Relaxed structures from a DFT study of these cases:
- an O vacancy with added 2 H near the interface of amorphous HfO2 on amorphous SiO2 (model 2)
- an O vacancy near the interface of amorphous HfO2 on amorphous SiO2 (model 2)

They can include metastable forms and reference structures, such as a clean host or a free molecule. Learned potentials proposed many of the starting structures, and made any amorphous part.

A periodic cell (H2Hf40O149Si35), relaxed in r2SCAN:
226
Lattice="11 0 0 0 11 0 0 0 24.807" pbc="T T T"
O 3.11 1.675 0.002
Hf 7.706 1.775 0.313
O 4.948 9.385 0.434
O 2.414 9.896 0.444
O 7.242 8.035 0.487
Hf 1.391 0.736 0.671
O 0.719 7.684 0.703
O 8.702 3.341 1.043
Hf 6.622 4.513 1.093
O 5.303 6.17 1.143
Hf 8.596 9.282 1.304
O 4.515 3.847 1.433
Hf 10.513 4.215 1.473
Hf 4.499 1.869 1.618
O 0.271 2.223 1.624
Hf 3.345 5.554 1.625
O 8.216 0.24 1.725
Hf 5.387 8.037 1.83
O 6.503 2.292 1.997
O 3.354 7.76 1.953
O 1.53 4.503 2.15
Hf 1.53 8.705 2.157
O 0.634 10.667 2.226
O 9.877 8.537 2.514
O 2.725 1.26 2.579
O 7.359 5.284 2.676
O 6.811 9.237 2.835
O 5.091 0.329 2.899
O 10.22 5.502 2.989
Hf 7.045 0.384 3.361
Hf 0.637 1.4 3.524
O 1.128 7.258 3.584
O 3.232 5.668 3.665
O 5.389 7.217 3.906
Hf 1.232 5.176 4.018
Hf 10.085 7.313 4.04
O 2.26 9.65 4.15
Hf 3.585 0.206 4.301
O 10.983 3.211 4.355
Hf 7.149 5.552 4.564
O 7.521 1.804 4.693
O 10.161 0.775 4.753
O 8.213 7.32 4.817
O 7.855 10.164 4.919
O 1.947 1.331 5.039
O 5.476 4.444 5.012
Hf 6.429 8.625 5.012
O 4.422 1.902 5.075
O 4.938 10.008 5.242
O 10.69 8.901 5.272
O 8.097 4.101 5.407
Hf 4.218 6.023 5.41
O 10.949 5.987 5.495
Hf 9.41 2.611 5.642
O 2.393 4.538 5.644
Hf 6.14 2.686 5.966
Hf 1.631 8.977 5.952
O 6.219 6.701 6.139
Hf 9.446 10.385 6.124
Hf 2.865 2.736 6.233
O 3.015 7.505 6.19
O 2.784 10.419 6.85
O 6.026 0.916 7.048
O 6.318 8.96 7.046
O 8.899 1.106 7.097
O 9.987 3.814 7.209
O 4.5 3.149 7.265
Hf 0.041 5.571 7.397
O 8.886 8.975 7.538
O 0.291 10.131 7.479
Hf 4.833 10.274 7.534
O 4.343 5.704 7.618
O 7.13 3.271 7.744
O 0.967 7.553 7.742
O 1.783 2.183 7.79
Hf 7.439 7.39 7.761
O 9.378 6.515 8.054
O 1.8 5.04 8.246
Hf 2.944 6.872 8.323
Hf 1.682 0.207 8.658
Hf 7.275 1.256 8.717
Hf 10.452 8.582 8.733
Hf 5.294 4.183 8.809
O 6.971 5.566 8.769
O 3.927 8.639 8.765
Hf 8.687 4.283 8.904
O 3.603 0.555 9.032
O 6.019 10.635 9.156
Hf 1.457 3.423 9.51
O 10.672 4.592 9.5
O 7.131 8.111 9.527
O 5.85 2.39 9.698
O 8.804 2.444 9.701
O 0.502 1.549 9.786
O 3.47 3.511 9.957
O 1.687 9.582 10.029
O 10.23 9.987 10.194
O 8.044 0.114 10.322
O 2.882 6.754 10.37
O 10.722 7.43 10.436
O 5.147 5.368 10.483
O 8.625 5.382 10.697
Hf 9.818 0.934 10.844
Hf 4.413 1.365 10.767
Hf 3.477 8.706 10.824
Hf 6.526 9.65 10.841
Hf 6.8 6.492 10.928
O 4.54 10.355 11.235
O 1.401 4.524 11.274
O 5.312 7.988 11.28
Hf 10.573 5.584 11.369
Hf 3.433 5.021 11.595
O 2.678 1.677 11.745
H 10.061 3.038 11.801
O 7.898 8.098 11.834
Hf 0.272 9.02 11.753
O 5.984 1.219 12.051
O 0.417 0.32 12.211
O 8.691 1.448 12.626
O 2.173 8.982 12.623
O 4.721 3.941 12.736
H 9.346 4.772 12.819
O 6.544 5.877 12.79
O 0.348 7.047 12.783
Si 1.668 1.146 12.888
Si 8.996 3.203 12.937
O 7.389 3.435 12.906
O 7.297 10.212 12.876
Si 7.178 0.877 13.016
O 9.82 9.374 13.049
O 2.808 6.068 13.204
Si 8.303 8.898 13.16
Si 6.143 4.429 13.341
O 1.176 2.359 13.834
O 0.524 4.856 13.821
Si 1.354 6.256 13.837
O 2.487 0.191 13.918
Si 2.379 9.614 14.14
O 9.732 3.06 14.391
O 7.937 8.17 14.534
O 6.9 1.149 14.569
Si 0.29 3.457 14.591
O 3.731 8.969 14.696
O 6.154 4.398 14.966
O 1.137 9.337 15.162
O 1.375 6.827 15.365
O 8.367 5.77 15.628
O 5.95 9.929 15.701
Si 6.112 0.521 15.817
Si 8.517 7.386 15.825
O 4.622 1.153 15.981
O 10.04 7.845 15.982
Si 4.667 8.987 15.997
O 0.675 3.731 16.122
Si 7.192 4.752 16.143
Si 0.624 8.084 16.082
O 5.179 7.499 16.289
O 7.768 3.399 16.811
O 6.959 0.907 17.139
O 2.683 2.47 17.106
O 7.645 7.773 17.144
O 3.835 9.511 17.279
Si 4.136 1.858 17.366
O 6.399 5.477 17.355
Si 1.361 3.288 17.503
Si 6.207 7.059 17.463
O 0.917 8.297 17.665
Si 6.903 2.411 17.754
O 5.332 2.871 17.791
O 0.213 2.473 18.328
O 1.856 4.487 18.496
O 4.006 0.789 18.572
Si 3.631 10.236 18.71
O 5.594 7.428 18.879
Si 0.842 9.086 19.096
O 7.511 2.348 19.223
O 2.107 10.071 19.16
O 10.56 10.069 19.262
O 9.63 4.27 19.569
Si 10.613 2.971 19.753
O 4.564 9.612 19.859
Si 2.047 4.399 20.117
O 8.162 10.897 20.148
Si 5.227 8.203 20.232
Si 8.159 1.484 20.408
O 0.836 8.103 20.385
O 9.746 1.848 20.501
O 3.512 3.862 20.533
O 7.859 6.183 20.494
O 9.054 8.445 20.472
Si 9.474 9.988 20.462
O 0.897 3.378 20.664
Si 9.076 5.156 20.813
O 1.852 5.827 20.796
O 4.271 7.276 21.135
O 6.561 8.482 21.073
Si 7.916 7.635 21.237
O 10.296 6.07 21.287
Si 0.712 6.816 21.358
O 5.951 4.133 21.608
O 7.329 1.895 21.728
Si 4.373 3.953 21.897
O 10.033 10.354 21.931
O 8.557 4.186 22.003
Si 7.188 3.396 22.349
O 4.219 2.476 22.613
O 3.923 5.274 22.747
Si 4.302 6.878 22.709
O 8.238 7.509 22.824
O 0.914 7.11 22.926
O 3.876 10.744 23.199
O 5.783 6.985 23.316
O 3.468 8.077 23.46
Si 9.962 10.825 23.471
Si 4.23 1.259 23.662
O 8.81 0.923 23.767
O 0.377 0.498 23.86
O 6.872 3.245 23.933
Si 7.238 7.012 23.997
Si 3.675 9.478 24.268
Si 0.945 6.495 24.44
O 9.614 9.612 24.498
O 7.64 5.607 24.604
O 5.518 1.202 24.686
O 10.853 5.305 24.705
O 2.399 5.86 24.758

A periodic cell (H2Hf40O149Si35, charge +2), relaxed in r2SCAN:
226
Lattice="11 0 0 0 11 0 0 0 24.807" pbc="T T T"
O 3.13 1.665 0.025
Hf 7.713 1.76 0.308
O 4.95 9.388 0.444
O 7.251 8.068 0.485
O 2.416 9.877 0.456
Hf 1.41 0.724 0.667
O 0.747 7.63 0.733
O 8.711 3.33 1.056
Hf 6.672 4.53 1.073
O 5.343 6.171 1.168
Hf 8.661 9.274 1.26
O 4.578 3.831 1.456
Hf 10.533 4.186 1.478
Hf 4.524 1.852 1.627
O 0.29 2.205 1.644
Hf 3.39 5.53 1.637
O 8.243 0.2 1.712
Hf 5.403 8.051 1.827
O 6.539 2.196 2.04
O 3.377 7.746 1.982
O 1.563 4.483 2.175
Hf 1.551 8.688 2.152
O 0.655 10.655 2.24
O 9.903 8.524 2.519
O 2.741 1.256 2.602
O 7.411 5.247 2.692
O 5.09 0.284 2.902
O 6.801 9.222 2.875
O 10.264 5.494 2.998
Hf 7.056 0.375 3.328
Hf 0.67 1.378 3.525
O 3.258 5.658 3.687
O 1.157 7.27 3.66
Hf 1.256 5.172 4.022
O 5.427 7.166 3.95
Hf 10.096 7.296 4.028
O 2.284 9.644 4.159
Hf 3.607 0.197 4.302
O 10.984 3.184 4.378
Hf 7.175 5.527 4.567
O 7.561 1.771 4.707
O 10.197 0.746 4.786
O 8.234 7.297 4.849
O 7.872 10.15 4.929
O 5.495 4.418 5.022
Hf 6.46 8.609 5.006
O 1.978 1.323 5.062
O 4.46 1.891 5.08
O 10.695 8.868 5.304
O 4.944 9.984 5.274
O 8.098 4.065 5.449
Hf 4.248 6 5.413
O 10.94 5.951 5.511
Hf 9.429 2.574 5.633
O 2.406 4.53 5.672
Hf 1.653 8.925 5.915
Hf 6.178 2.673 5.951
Hf 9.452 10.361 6.114
Hf 2.906 2.729 6.227
O 6.267 6.633 6.197
O 3.048 7.469 6.237
O 2.786 10.367 6.877
O 6.343 8.924 7.047
O 6.036 0.904 7.055
O 8.909 1.071 7.142
O 4.539 3.136 7.285
O 10 3.771 7.257
Hf 0.067 5.554 7.389
O 0.3 10.095 7.499
Hf 4.856 10.24 7.5
O 8.896 8.92 7.551
O 4.393 5.683 7.688
Hf 7.466 7.348 7.749
O 1.828 2.164 7.803
O 7.167 3.243 7.776
O 0.985 7.501 7.759
O 9.397 6.453 8.108
O 1.813 5.004 8.28
Hf 2.977 6.845 8.352
Hf 1.724 0.182 8.624
Hf 7.282 1.216 8.706
Hf 10.488 8.568 8.699
Hf 5.324 4.142 8.836
O 3.933 8.615 8.804
Hf 8.737 4.192 8.877
O 7.082 5.495 8.963
O 3.629 0.533 9.052
O 6.051 10.595 9.119
Hf 1.488 3.379 9.492
O 7.056 8.063 9.505
O 10.678 4.586 9.567
O 5.877 2.352 9.732
O 0.49 1.523 9.775
O 8.82 2.426 9.786
O 3.49 3.458 9.998
O 1.686 9.597 10.056
O 10.221 9.958 10.186
O 8.021 0.089 10.362
O 2.855 6.751 10.439
O 10.793 7.429 10.428
O 5.106 5.358 10.492
Hf 9.837 0.853 10.808
Hf 4.414 1.354 10.783
Hf 3.462 8.721 10.836
Hf 6.532 9.614 10.788
Hf 6.698 6.531 10.941
O 8.709 5.275 11.099
O 4.59 10.342 11.227
O 1.448 4.475 11.294
Hf 10.807 5.658 11.348
O 5.292 7.962 11.324
Hf 3.453 4.979 11.637
O 2.672 1.634 11.766
H 8.3 4.687 11.773
O 7.927 8.054 11.78
Hf 0.294 9.058 11.769
O 5.956 1.248 12.138
H 9.89 3.212 12.094
O 0.368 0.349 12.225
O 2.186 9.073 12.642
O 8.632 1.263 12.724
O 4.769 3.895 12.752
O 6.511 5.873 12.807
O 0.435 7.123 12.778
Si 1.63 1.177 12.903
O 7.539 3.586 12.927
O 7.192 10.081 12.893
O 9.78 9.377 13.012
Si 7.072 0.702 13.083
Si 8.289 8.82 13.14
Si 8.915 2.821 13.168
O 2.742 5.906 13.295
Si 6.145 4.434 13.397
O 1.085 2.472 13.715
O 0.251 4.943 13.715
Si 1.302 6.248 13.886
O 2.362 0.256 14.014
Si 2.355 9.662 14.189
O 7.943 8.073 14.499
O 6.915 1.085 14.622
O 9.681 3.035 14.554
Si 0.243 3.532 14.569
O 3.729 9.042 14.709
O 6.179 4.351 15.001
O 1.117 9.296 15.178
O 1.309 6.78 15.407
O 8.373 5.736 15.668
Si 8.501 7.359 15.846
O 5.96 9.904 15.758
Si 6.102 0.494 15.895
O 4.613 1.132 15.99
O 0.774 3.883 16.026
O 10.011 7.851 16.004
Si 4.644 8.994 16.032
Si 0.595 8.07 16.13
Si 7.19 4.739 16.206
O 5.126 7.49 16.296
O 7.752 3.386 16.873
O 2.651 2.475 17.037
O 7.601 7.772 17.127
O 6.936 0.91 17.205
O 3.81 9.528 17.299
Si 4.095 1.866 17.355
Si 1.38 3.369 17.444
O 6.365 5.482 17.373
Si 6.165 7.067 17.473
O 0.909 8.28 17.697
Si 6.851 2.419 17.812
O 5.286 2.888 17.773
O 0.16 2.605 18.203
O 1.919 4.527 18.45
O 3.952 0.817 18.572
Si 3.607 10.258 18.734
O 5.572 7.462 18.885
Si 0.829 9.089 19.126
O 2.089 10.076 19.182
O 10.547 10.074 19.248
O 7.412 2.377 19.294
O 9.594 4.322 19.548
Si 10.587 3.027 19.672
O 4.56 9.649 19.871
Si 2.063 4.415 20.081
Si 5.216 8.236 20.244
O 8.153 10.92 20.15
Si 8.154 1.504 20.42
O 9.741 1.877 20.403
O 0.826 8.12 20.422
O 3.514 3.862 20.526
O 7.842 6.21 20.51
O 9.044 8.468 20.469
Si 9.465 10.01 20.451
O 0.892 3.391 20.569
Si 9.064 5.187 20.819
O 1.848 5.833 20.771
O 4.266 7.3 21.144
O 6.55 8.512 21.084
Si 7.906 7.666 21.239
O 10.292 6.085 21.3
Si 0.717 6.812 21.369
O 5.954 4.117 21.619
O 7.386 1.899 21.784
Si 4.372 3.95 21.893
O 10.044 10.388 21.913
O 8.559 4.212 22.012
Si 7.202 3.41 22.364
O 4.21 2.478 22.619
O 3.924 5.276 22.736
Si 4.308 6.876 22.708
O 8.24 7.551 22.826
O 0.946 7.073 22.942
O 3.878 10.744 23.211
O 5.789 6.972 23.328
O 3.476 8.066 23.479
Si 10.004 10.824 23.458
Si 4.237 1.26 23.663
O 0.412 0.513 23.848
O 8.837 0.891 23.805
O 6.893 3.27 23.958
Si 7.248 7.038 23.993
Si 3.68 9.473 24.268
Si 0.982 6.454 24.449
O 9.706 9.587 24.481
O 7.683 5.649 24.622
O 5.535 1.211 24.683
O 10.895 5.259 24.713
O 2.439 5.83 24.782

A periodic cell (H2Hf40O149Si35, charge +2), relaxed in r2SCAN:
226
Lattice="11 0 0 0 11 0 0 0 24.807" pbc="T T T"
O 3.128 1.696 0.03
Hf 7.705 1.778 0.307
O 7.256 8.11 0.492
O 4.928 9.422 0.469
O 2.393 9.902 0.462
Hf 1.405 0.764 0.687
O 0.754 7.624 0.736
O 8.705 3.35 1.056
Hf 6.667 4.545 1.087
O 5.341 6.197 1.201
Hf 8.687 9.309 1.233
O 4.573 3.854 1.473
Hf 10.525 4.209 1.477
Hf 4.519 1.876 1.635
O 8.238 0.214 1.725
O 0.276 2.232 1.664
Hf 3.385 5.554 1.662
Hf 5.385 8.082 1.848
O 6.536 2.217 2.035
O 3.355 7.769 2.002
O 1.548 4.513 2.188
Hf 1.519 8.713 2.152
O 0.621 10.682 2.239
O 9.918 8.549 2.497
O 2.724 1.275 2.603
O 7.384 5.221 2.729
O 5.082 0.334 2.942
O 6.752 9.258 2.919
O 10.256 5.542 2.977
Hf 7.05 0.391 3.346
Hf 0.617 1.389 3.547
O 3.221 5.679 3.716
O 1.136 7.331 3.722
Hf 1.215 5.211 4.026
O 5.386 7.194 3.972
Hf 10.047 7.33 4.026
O 2.243 9.692 4.146
Hf 3.576 0.236 4.311
O 10.903 3.196 4.364
Hf 7.13 5.567 4.591
O 7.507 1.804 4.733
O 10.152 0.757 4.832
O 8.177 7.336 4.782
Hf 6.411 8.649 5.046
O 7.821 10.184 4.981
O 1.937 1.352 5.068
O 4.407 1.929 5.109
O 5.446 4.458 5.061
O 10.624 8.904 5.303
O 4.864 9.994 5.317
Hf 4.216 6.05 5.428
O 8.03 4.099 5.494
O 10.864 5.973 5.502
Hf 9.367 2.598 5.641
O 2.297 4.538 5.689
Hf 1.59 8.913 5.857
Hf 6.118 2.713 5.978
O 6.227 6.716 6.217
O 2.973 7.477 6.235
Hf 9.405 10.384 6.184
Hf 2.842 2.754 6.261
O 2.686 10.337 6.897
O 5.967 0.922 7.087
O 6.294 9.001 7.108
O 8.84 1.112 7.194
O 4.482 3.169 7.304
O 9.948 3.772 7.256
Hf 0.036 5.526 7.369
O 0.186 10.09 7.545
O 8.867 8.871 7.561
Hf 4.758 10.255 7.553
O 4.329 5.714 7.681
O 1.747 2.143 7.812
O 7.125 3.287 7.827
Hf 7.368 7.435 7.843
O 0.91 7.469 7.761
O 9.302 6.376 8.105
O 1.764 4.98 8.28
Hf 2.9 6.853 8.358
Hf 1.631 0.147 8.61
Hf 7.178 1.245 8.707
Hf 8.636 4.378 8.823
Hf 10.434 8.499 8.752
O 3.894 8.607 8.798
Hf 5.234 4.191 8.874
O 3.539 0.538 9.021
O 6.968 5.596 8.963
O 5.894 10.691 9.233
Hf 1.403 3.372 9.497
O 10.606 4.554 9.553
O 7.055 8.158 9.611
O 0.337 1.503 9.739
O 5.785 2.402 9.733
O 3.412 3.488 9.976
O 1.607 9.527 10.004
O 8.075 0.079 10.134
O 8.604 2.684 10.117
O 10.134 9.782 10.294
O 2.802 6.731 10.427
O 10.695 7.285 10.444
O 5.054 5.376 10.548
Hf 4.347 1.32 10.732
Hf 9.863 0.7 10.832
Hf 3.405 8.692 10.839
Hf 6.455 9.739 10.92
Hf 6.66 6.555 11.035
O 8.542 5.021 11.07
O 1.356 4.433 11.3
O 4.412 10.342 11.28
Hf 10.644 5.499 11.425
O 5.262 8.028 11.357
Hf 3.353 4.962 11.644
O 2.579 1.608 11.687
Si 8.504 3.314 11.687
Hf 0.262 8.878 11.798
O 6.072 0.977 11.868
O 7.871 8.034 11.922
H 9.934 3.494 12.141
O 0.368 0.198 12.185
O 8.675 1.571 12.357
O 7.17 3.42 12.573
O 2.153 8.955 12.641
O 4.595 3.835 12.764
O 0.347 6.986 12.79
Si 7.256 0.916 12.925
Si 1.574 1.111 12.855
O 6.349 5.871 12.864
O 7.476 10.252 12.851
O 9.873 9.246 13.128
Si 8.33 8.862 13.216
Si 6.025 4.366 13.303
O 2.653 5.838 13.321
O 0.958 2.382 13.637
O 0.157 4.836 13.749
O 2.357 0.204 13.942
Si 1.207 6.132 13.921
Si 2.359 9.612 14.158
O 6.895 1.236 14.442
Si 0.184 3.41 14.604
O 7.899 8.211 14.602
O 3.767 9.044 14.639
O 9.7 2.849 14.828
O 6.246 4.215 14.893
O 1.163 9.248 15.193
O 1.226 6.716 15.422
O 8.339 5.799 15.592
O 5.991 9.994 15.611
Si 6.15 0.587 15.725
H 9.217 2.98 15.659
O 4.661 1.202 15.927
Si 8.485 7.409 15.882
Si 4.707 9.059 15.944
O 0.946 3.845 15.954
Si 7.18 4.759 16.089
O 9.998 7.887 16.054
Si 0.593 8.044 16.143
O 5.189 7.563 16.241
O 7.843 3.462 16.817
O 7.045 0.973 17.015
O 2.723 2.451 17.113
O 6.293 5.465 17.23
O 7.608 7.736 17.206
O 3.872 9.578 17.216
Si 4.189 1.872 17.339
Si 1.456 3.384 17.417
Si 6.143 7.045 17.444
Si 6.949 2.433 17.721
O 5.387 2.897 17.734
O 0.939 8.253 17.707
O 0.192 2.659 18.154
O 1.976 4.556 18.422
O 4.102 0.803 18.546
Si 3.673 10.262 18.671
O 5.512 7.347 18.867
Si 0.889 9.101 19.113
O 2.143 10.103 19.104
O 7.522 2.346 19.193
O 10.601 10.078 19.251
O 9.638 4.336 19.543
Si 10.641 3.048 19.64
O 4.59 9.601 19.806
Si 2.115 4.438 20.051
O 8.21 10.925 20.142
Si 5.22 8.187 20.207
Si 8.221 1.515 20.374
O 9.807 1.887 20.373
O 0.901 8.156 20.431
O 0.95 3.403 20.531
O 3.562 3.892 20.514
O 7.891 6.217 20.492
O 9.096 8.48 20.503
Si 9.522 10.019 20.456
Si 9.116 5.202 20.812
O 1.887 5.85 20.751
O 6.571 8.482 21.014
O 4.266 7.315 21.162
Si 7.936 7.669 21.227
O 10.338 6.111 21.284
Si 0.766 6.833 21.358
O 5.985 4.144 21.618
O 7.432 1.939 21.716
Si 4.402 3.975 21.892
O 10.098 10.424 21.913
O 8.602 4.24 22.013
Si 7.242 3.43 22.342
O 4.228 2.502 22.62
O 3.947 5.292 22.747
Si 4.309 6.899 22.725
O 8.233 7.561 22.825
O 0.985 7.072 22.938
O 3.87 10.769 23.225
O 5.784 7.013 23.351
O 3.473 8.09 23.495
Si 10.018 10.857 23.456
Si 4.235 1.288 23.667
O 8.805 0.875 23.8
O 0.397 0.587 23.869
O 6.923 3.276 23.934
Si 7.247 7.068 24.005
Si 3.666 9.499 24.282
Si 1 6.454 24.445
O 9.75 9.603 24.47
O 7.674 5.679 24.646
O 5.532 1.237 24.689
O 10.91 5.26 24.701
O 2.457 5.835 24.792

A periodic cell (H2Hf40O149Si35, charge +2), relaxed in r2SCAN:
226
Lattice="11 0 0 0 11 0 0 0 24.807" pbc="T T T"
O 3.119 1.672 0.024
O 2.457 5.841 0.045
Hf 7.708 1.793 0.278
O 7.218 8.074 0.499
O 4.907 9.395 0.461
O 2.392 9.888 0.457
Hf 1.387 0.751 0.644
O 0.76 7.654 0.708
O 8.708 3.341 1.044
Hf 6.618 4.526 1.115
O 5.311 6.178 1.256
Hf 8.614 9.315 1.256
O 4.513 3.857 1.508
Hf 10.508 4.224 1.472
Hf 4.493 1.88 1.631
O 0.297 2.249 1.61
O 8.232 0.257 1.688
Hf 3.335 5.558 1.75
Hf 5.382 8.078 1.844
O 6.516 2.257 2.011
O 3.345 7.731 2.051
Hf 1.514 8.726 2.14
O 1.512 4.539 2.227
O 0.642 10.709 2.227
O 9.964 8.615 2.438
O 2.721 1.302 2.629
O 7.374 5.197 2.738
O 6.798 9.289 2.841
O 5.074 0.352 2.93
O 10.215 5.576 2.963
Hf 7.045 0.451 3.306
Hf 0.665 1.429 3.494
O 1.159 7.301 3.665
O 3.184 5.488 3.91
O 5.378 7.296 3.958
Hf 10.087 7.401 3.975
Hf 1.109 5.195 4.08
O 2.282 9.733 4.133
O 10.909 3.235 4.296
Hf 3.606 0.285 4.353
Hf 7.264 5.56 4.602
O 7.531 1.84 4.695
O 8.212 7.401 4.696
O 10.207 0.793 4.783
O 7.893 10.227 4.88
Hf 6.503 8.694 5.002
O 1.937 1.434 5.086
O 4.412 2.03 5.054
O 5.547 4.532 5.071
O 10.705 8.957 5.238
O 4.982 10.067 5.273
Hf 4.349 6.18 5.399
O 8.161 4.113 5.49
O 10.751 6.063 5.475
Hf 9.438 2.598 5.66
Hf 6.16 2.731 5.945
Hf 1.649 9.019 5.876
O 1.808 4.559 5.994
Hf 9.456 10.409 6.086
Hf 2.815 2.856 6.226
O 6.352 6.752 6.18
O 3.067 7.585 6.209
O 2.848 10.467 6.816
O 6.436 9.02 7.045
O 6.025 0.975 7.059
O 8.882 1.079 7.122
O 4.493 3.184 7.25
O 10.105 3.702 7.284
Hf 0.143 5.44 7.266
O 0.359 10.244 7.383
O 4.296 5.694 7.492
O 9.019 8.886 7.533
Hf 4.902 10.303 7.493
O 0.993 7.543 7.689
O 7.153 3.312 7.771
Hf 7.528 7.393 7.78
O 1.897 2.288 7.869
O 9.36 6.216 8.019
Hf 2.995 6.932 8.274
Hf 1.791 0.271 8.563
Hf 7.3 1.279 8.717
O 1.717 5.215 8.696
Hf 10.635 8.771 8.675
Hf 5.277 4.164 8.771
O 6.926 5.6 8.843
O 3.961 8.646 8.774
Hf 8.728 4.319 8.921
O 3.669 0.595 9.06
O 6.046 10.654 9.146
O 7.057 8.125 9.529
O 5.923 2.438 9.746
O 8.843 2.425 9.701
Hf 1.539 3.27 9.703
O 0.512 1.504 9.77
O 10.687 4.477 9.81
O 1.636 9.655 9.888
O 3.609 3.392 10.007
O 4.797 5.598 10.218
O 10.22 10.091 10.186
O 8.02 0.117 10.367
O 2.491 7 10.38
O 10.633 7.654 10.352
Hf 0.745 6.02 10.707
Hf 9.796 0.948 10.802
Hf 4.449 1.464 10.812
O 8.26 5.213 10.811
Hf 6.557 6.533 10.829
Hf 3.401 8.861 10.802
Hf 6.474 9.682 10.827
O 4.517 10.433 11.247
O 5.178 8.04 11.271
O 1.76 4.42 11.413
H 8.745 5.005 11.611
O 2.56 1.674 11.652
Hf 3.739 4.859 11.792
Hf 0.214 9.122 11.771
O 7.733 7.894 11.89
O 6.08 1.129 12.026
H 9.862 3.257 12.04
O 0.331 0.334 12.251
O 5.872 5.616 12.575
O 0.628 7.018 12.561
O 2.14 9.135 12.594
O 4.787 3.401 12.709
O 8.667 1.287 12.76
Si 1.609 1.188 12.874
O 7.245 10.053 12.912
O 7.537 3.599 12.986
O 9.733 9.181 13.031
Si 7.134 0.677 13.085
Si 8.945 2.875 13.152
Si 8.213 8.704 13.173
O 2.906 5.897 13.291
Si 6.067 4.213 13.358
O 1.081 2.441 13.74
Si 1.408 6.219 13.8
O 2.436 0.282 13.935
O 0.417 4.935 13.873
Si 2.328 9.694 14.155
O 9.701 3.085 14.538
O 6.845 1.084 14.595
Si 0.281 3.525 14.619
O 7.853 8.031 14.563
O 3.666 9.02 14.709
O 6.067 4.338 14.955
O 1.046 9.389 15.12
O 1.402 6.911 15.271
O 8.302 5.678 15.627
O 5.915 9.883 15.721
Si 6.064 0.469 15.879
Si 8.485 7.289 15.858
O 10.013 7.756 15.93
O 4.582 1.11 16.015
Si 0.585 8.099 16.04
Si 4.609 8.964 16.016
O 0.733 3.742 16.126
Si 7.109 4.692 16.157
O 5.129 7.474 16.284
O 7.686 3.336 16.799
O 2.628 2.375 17.142
O 6.921 0.863 17.184
O 7.613 7.685 17.168
O 6.299 5.43 17.337
O 3.792 9.481 17.3
Si 4.092 1.805 17.413
Si 1.347 3.259 17.529
Si 6.144 7.019 17.47
O 0.866 8.307 17.621
Si 6.847 2.372 17.795
O 5.28 2.834 17.817
O 0.151 2.494 18.323
O 1.876 4.454 18.496
O 4.005 0.737 18.617
Si 3.58 10.196 18.741
O 5.547 7.396 18.886
Si 0.787 9.073 19.076
O 2.043 10.069 19.144
O 10.497 10.048 19.227
O 7.474 2.354 19.251
O 9.61 4.29 19.598
Si 10.58 2.982 19.768
O 4.479 9.545 19.896
Si 2.038 4.382 20.119
O 8.124 10.91 20.178
Si 5.182 8.155 20.252
Si 8.127 1.496 20.442
O 0.797 8.09 20.368
O 9.712 1.863 20.521
O 3.497 3.846 20.548
O 7.84 6.187 20.514
O 9.014 8.455 20.495
Si 9.44 9.994 20.452
O 0.881 3.368 20.662
Si 9.064 5.173 20.846
O 1.833 5.821 20.763
O 6.513 8.464 21.087
O 4.258 7.212 21.168
O 10.28 6.083 21.338
Si 7.88 7.639 21.253
Si 0.71 6.806 21.358
O 5.923 4.161 21.63
O 7.298 1.92 21.762
Si 4.348 3.947 21.915
O 10.048 10.374 21.901
O 8.535 4.207 22.039
Si 7.16 3.428 22.366
O 4.215 2.465 22.623
Si 4.28 6.841 22.744
O 3.872 5.245 22.784
O 8.2 7.519 22.843
O 0.987 7.06 22.93
O 3.86 10.742 23.214
O 5.752 6.929 23.382
Si 9.972 10.846 23.433
O 3.462 8.065 23.482
O 8.822 0.942 23.749
Si 4.234 1.254 23.669
O 0.387 0.513 23.836
O 6.847 3.292 23.96
Si 7.221 7.02 24.026
Si 3.652 9.474 24.267
Si 1.009 6.46 24.447
O 9.627 9.626 24.458
O 5.522 1.207 24.694
O 10.914 5.271 24.702
O 7.664 5.649 24.687
